LDA gives ordered Ta0.75Nb0.25AsP in Cm, #8 a density of states within about 0.4 eV of the Fermi level of 0.128 states/eV per atom.
PBEsol gives TiBe3 in C2/m, #12 a density of states within about 0.4 eV of the Fermi level of 0.531 states/eV per atom, a spin polarisation near the Fermi level of -7.53 % and a largest spin moment on one atom of 0.590 μB.
PBE+D4 predicts that silver monoxide (AgO) in P42/mmc, #131 has a density of states within about 0.4 eV of the Fermi level of 0.489 states/eV per atom.
rev-vdW-DF2 gives a neutral Nb monovacancy in WNbSe3Te in P3m1, #156 (24-atom cell) a density of states within about 0.4 eV of the Fermi level of 0.362 states/eV per atom.
GFN1-xTB (tight binding) predicts that neutral C on the Ge site in Si2CGe in R3m, #160 (28-atom cell) has a density of states within about 0.4 eV of the Fermi level of 0.344 states/eV per atom.
PBEsol gives ordered Hf0.8Zr0.2C in C2/m, #12 a density of states within about 0.4 eV of the Fermi level of 0.148 states/eV per atom.
PBE predicts that WGeSi in I4mm, #107 has a density of states within about 0.4 eV of the Fermi level of 0.216 states/eV per atom.
revPBE predicts that a neutral Ga vacancy (next to 3 N) in Ga3AlN3As in P3m1 (32-atom cell) has a density of states within about 0.4 eV of the Fermi level of 0.144 states/eV per atom.
PBEsol gives a Bi-on-vanadium substitution (site 2 of 2) in VSiC2 in P3m1, #156 (12.5% Bi) a density of states within about 0.4 eV of the Fermi level of 0.402 states/eV per atom.
TPSS predicts that a neutral Mg-on-Hf antisite in MgHfB4 in Pmmm (24-atom cell) has a density of states within about 0.4 eV of the Fermi level of 0.192 states/eV per atom.
PBEsol gives Al2W3TiC2 in P-3m1, #164 a density of states within about 0.4 eV of the Fermi level of 0.456 states/eV per atom.
PBE predicts that the (010) facet of orthorhombic nickel monogermanide (3.5 Å film) has a density of states within about 0.4 eV of the Fermi level of 0.657 states/eV per atom.
LDA gives an O-on-C substitution in ordered W0.5Mo0.5C in P-3m1, #164 (1 in 18) a density of states within about 0.4 eV of the Fermi level of 0.265 states/eV per atom.
RPBE gives CoRh2Ir in Pmm2 a density of states within about 0.4 eV of the Fermi level of 1.302 states/eV per atom, a spin polarisation near the Fermi level of -2.42 % and a largest spin moment on one atom of 1.950 μB.
LDA predicts that VTa2N3 in P-6, #174 (under -2.25% of biaxial strain in the (0001) plane) (remark: doubtful) has a density of states within about 0.4 eV of the Fermi level of 0.196 states/eV per atom.
MS2 gives Co2PtNiSi4 in Pm a density of states within about 0.4 eV of the Fermi level of 0.216 states/eV per atom.
PBE predicts that C substituting for N (site 1 of 4) in Hf5ZrN6 in P2/m (16.7% C) has a density of states within about 0.4 eV of the Fermi level of 0.276 states/eV per atom.
PBEsol gives a N-on-O substitution (site 2 of 3) in Ti3NbO8 in Cmmm, #65 (6.25% N) a density of states within about 0.4 eV of the Fermi level of 0.403 states/eV per atom.
LAK predicts that NbTa2N3 in P-6, #174 has a density of states within about 0.4 eV of the Fermi level of 0.093 states/eV per atom.
PBE predicts that an Al-on-Si substitution in δ-dinickel silicide (12.5% Al) has a density of states within about 0.4 eV of the Fermi level of 0.431 states/eV per atom.
LDA gives Cl substituting for C (site 1 of 3) in Hf6C5 in C2/m (20% Cl) a density of states within about 0.4 eV of the Fermi level of 0.338 states/eV per atom.
PBEsol predicts that a neutral N monovacancy in MoZrN2 in P3m1, #156 (under -0.5% of biaxial strain in the (0001) plane (on the ordered crystal's own axes), 36-atom cell) has a density of states within about 0.4 eV of the Fermi level of 0.426 states/eV per atom.
rVV10 gives a neutral Hf monovacancy in PtHfSe2Te2 in P3m1, #156 (24-atom cell) a density of states within about 0.4 eV of the Fermi level of 0.416 states/eV per atom.
PBEsol predicts that TiP-type hafnium monophosphide has a density of states within about 0.4 eV of the Fermi level of 0.269 states/eV per atom.